Simulation summary

WSn3S4Se4 (R3m), V_Sn^×, 48 atoms per supercell, pure elements as reference
functional: PET-OMat-S (machine-learned potential)
E_form: 2.3 eV